Simulation summary

Q: What does r2SCAN molecular dynamics give for one impact of a neutral 6.8 eV Xe atom on bare Pt(111) (incident at 30° from the normal, on a line that passes 0.97 Å from Pt at the top and 1.60 Å from Pt at the top, slab at 0 K) (remark: not checked against measurements; one trajectory, not a mean)?
A: The kinetic energy of the reflected Xe is 2.77 eV, the share of its energy that the reflected Xe keeps is 40.7 %, the exit angle of the reflected Xe (from the normal) is 53 degrees and the scattering angle of the reflected Xe (from its incident direction) is 99 degrees.